[r²SCAN] Ag2BaO4Ti (I222): rms atomic displacement of silver per Cartesian direction at 0 K = 0.047 angstrom, rms atomic displacement of barium per Cartesian direction at 0 K = 0.041 angstrom, rms atomic displacement of titanium per Cartesian direction at 0 K = 0.043 angstrom, rms atomic displacement of oxygen per Cartesian direction at 0 K = 0.067 angstrom
[r²SCAN] orthorhombic La(CO3)(OH) (P2_12_12_1): rms atomic displacement of lanthanum per Cartesian direction at 0 K = 0.034 angstrom, rms atomic displacement of hydrogen per Cartesian direction at 0 K = 0.147 angstrom, rms atomic displacement of carbon per Cartesian direction at 0 K = 0.052 angstrom, rms atomic displacement of oxygen per Cartesian direction at 0 K = 0.064 angstrom
[r2SCAN+rVV10] AsGeS (Pnna): rms atomic displacement of germanium per Cartesian direction at 0 K = 0.043 angstrom, rms atomic displacement of arsenic per Cartesian direction at 0 K = 0.044 angstrom, rms atomic displacement of sulfur per Cartesian direction at 0 K = 0.058 angstrom
[r²SCAN] FNZn2 (Pna2_1): rms atomic displacement of zinc per Cartesian direction at 0 K = 0.048 angstrom, rms atomic displacement of nitrogen per Cartesian direction at 0 K = 0.054 angstrom, rms atomic displacement of fluorine per Cartesian direction at 0 K = 0.077 angstrom
[r²SCAN] LaIrGe (I41md): rms atomic displacement of lanthanum per Cartesian direction at 0 K = 0.039 angstrom, rms atomic displacement of iridium per Cartesian direction at 0 K = 0.034 angstrom, rms atomic displacement of germanium per Cartesian direction at 0 K = 0.041 angstrom
[r2SCAN+rVV10] NaH6TeO6F (R3): rms atomic displacement of sodium per Cartesian direction at 0 K = 0.068 angstrom, rms atomic displacement of hydrogen per Cartesian direction at 0 K = 0.127 angstrom, rms atomic displacement of tellurium per Cartesian direction at 0 K = 0.034 angstrom, rms atomic displacement of oxygen per Cartesian direction at 0 K = 0.063 angstrom, rms atomic displacement of fluorine per Cartesian direction at 0 K = 0.068 angstrom
[r2SCAN+U] CoMnO12V4 (P1): rms atomic displacement of cobalt per Cartesian direction at 0 K = 0.044 angstrom, rms atomic displacement of manganese per Cartesian direction at 0 K = 0.045 angstrom, rms atomic displacement of vanadium per Cartesian direction at 0 K = 0.042 angstrom, rms atomic displacement of oxygen per Cartesian direction at 0 K = 0.065 angstrom
[r²SCAN] CdMg2S5Zn2 (I-4m2): rms atomic displacement of magnesium per Cartesian direction at 0 K = 0.059 angstrom, rms atomic displacement of cadmium per Cartesian direction at 0 K = 0.046 angstrom, rms atomic displacement of zinc per Cartesian direction at 0 K = 0.048 angstrom, rms atomic displacement of sulfur per Cartesian direction at 0 K = 0.052 angstrom
[r²SCAN] LaRhAs (I41md): rms atomic displacement of lanthanum per Cartesian direction at 0 K = 0.039 angstrom, rms atomic displacement of rhodium per Cartesian direction at 0 K = 0.041 angstrom, rms atomic displacement of arsenic per Cartesian direction at 0 K = 0.042 angstrom
[r2SCAN+rVV10] InSe4Sn2 (I-42d): rms atomic displacement of indium per Cartesian direction at 0 K = 0.047 angstrom, rms atomic displacement of tin per Cartesian direction at 0 K = 0.045 angstrom, rms atomic displacement of selenium per Cartesian direction at 0 K = 0.049 angstrom
[r²SCAN] CaN (C2/m): rms atomic displacement of calcium per Cartesian direction at 0 K = 0.048 angstrom, rms atomic displacement of nitrogen per Cartesian direction at 0 K = 0.064 angstrom
[r²SCAN] BaGeB2S6 (P1): rms atomic displacement of barium per Cartesian direction at 0 K = 0.043 angstrom, rms atomic displacement of germanium per Cartesian direction at 0 K = 0.040 angstrom, rms atomic displacement of boron per Cartesian direction at 0 K = 0.059 angstrom, rms atomic displacement of sulfur per Cartesian direction at 0 K = 0.050 angstrom
[r2SCAN+U] Ag3F7Mn (Cm): rms atomic displacement of silver per Cartesian direction at 0 K = 0.047 angstrom, rms atomic displacement of manganese per Cartesian direction at 0 K = 0.044 angstrom, rms atomic displacement of fluorine per Cartesian direction at 0 K = 0.072 angstrom
[r2SCAN+U] Mn2NbO7P (Cm): rms atomic displacement of manganese per Cartesian direction at 0 K = 0.046 angstrom, rms atomic displacement of niobium per Cartesian direction at 0 K = 0.033 angstrom, rms atomic displacement of phosphorus per Cartesian direction at 0 K = 0.041 angstrom, rms atomic displacement of oxygen per Cartesian direction at 0 K = 0.060 angstrom
[r2SCAN+U] LiMo3O8Y (P3m1): rms atomic displacement of lithium per Cartesian direction at 0 K = 0.076 angstrom, rms atomic displacement of yttrium per Cartesian direction at 0 K = 0.038 angstrom, rms atomic displacement of molybdenum per Cartesian direction at 0 K = 0.034 angstrom, rms atomic displacement of oxygen per Cartesian direction at 0 K = 0.055 angstrom
[r2SCAN+rVV10] AgCuIn2Se2Te2 (C2): rms atomic displacement of silver per Cartesian direction at 0 K = 0.054 angstrom, rms atomic displacement of copper per Cartesian direction at 0 K = 0.056 angstrom, rms atomic displacement of indium per Cartesian direction at 0 K = 0.044 angstrom, rms atomic displacement of tellurium per Cartesian direction at 0 K = 0.042 angstrom, rms atomic displacement of selenium per Cartesian direction at 0 K = 0.046 angstrom
[r²SCAN] O6RuScSr (P312): rms atomic displacement of strontium per Cartesian direction at 0 K = 0.044 angstrom, rms atomic displacement of scandium per Cartesian direction at 0 K = 0.051 angstrom, rms atomic displacement of ruthenium per Cartesian direction at 0 K = 0.036 angstrom, rms atomic displacement of oxygen per Cartesian direction at 0 K = 0.062 angstrom
[r²SCAN] AgCu2MnS4 (I-42m): rms atomic displacement of silver per Cartesian direction at 0 K = 0.054 angstrom, rms atomic displacement of copper per Cartesian direction at 0 K = 0.054 angstrom, rms atomic displacement of manganese per Cartesian direction at 0 K = 0.049 angstrom, rms atomic displacement of sulfur per Cartesian direction at 0 K = 0.056 angstrom
[r²SCAN] Ag2CdSiSeS3 (Cm): rms atomic displacement of silver per Cartesian direction at 0 K = 0.058 angstrom, rms atomic displacement of cadmium per Cartesian direction at 0 K = 0.049 angstrom, rms atomic displacement of silicon per Cartesian direction at 0 K = 0.049 angstrom, rms atomic displacement of selenium per Cartesian direction at 0 K = 0.047 angstrom, rms atomic displacement of sulfur per Cartesian direction at 0 K = 0.054 angstrom
[r²SCAN] Ag2MgSiSe3S (Cm): rms atomic displacement of silver per Cartesian direction at 0 K = 0.057 angstrom, rms atomic displacement of magnesium per Cartesian direction at 0 K = 0.064 angstrom, rms atomic displacement of silicon per Cartesian direction at 0 K = 0.050 angstrom, rms atomic displacement of selenium per Cartesian direction at 0 K = 0.047 angstrom, rms atomic displacement of sulfur per Cartesian direction at 0 K = 0.055 angstrom
[r2SCAN+rVV10] AlLiP2S6 (C2/c): rms atomic displacement of lithium per Cartesian direction at 0 K = 0.104 angstrom, rms atomic displacement of aluminum per Cartesian direction at 0 K = 0.055 angstrom, rms atomic displacement of phosphorus per Cartesian direction at 0 K = 0.047 angstrom, rms atomic displacement of sulfur per Cartesian direction at 0 K = 0.055 angstrom
[r²SCAN] Al5As2PSe3 (Pmm2): rms atomic displacement of aluminum per Cartesian direction at 0 K = 0.052 angstrom, rms atomic displacement of arsenic per Cartesian direction at 0 K = 0.041 angstrom, rms atomic displacement of phosphorus per Cartesian direction at 0 K = 0.049 angstrom, rms atomic displacement of selenium per Cartesian direction at 0 K = 0.045 angstrom
[r2SCAN+rVV10] AgIn2PSe2 (I-4m2): rms atomic displacement of silver per Cartesian direction at 0 K = 0.060 angstrom, rms atomic displacement of indium per Cartesian direction at 0 K = 0.043 angstrom, rms atomic displacement of phosphorus per Cartesian direction at 0 K = 0.051 angstrom, rms atomic displacement of selenium per Cartesian direction at 0 K = 0.048 angstrom
[r²SCAN] β-Li3O4P: rms atomic displacement of lithium per Cartesian direction at 0 K = 0.079 angstrom, rms atomic displacement of phosphorus per Cartesian direction at 0 K = 0.041 angstrom, rms atomic displacement of oxygen per Cartesian direction at 0 K = 0.056 angstrom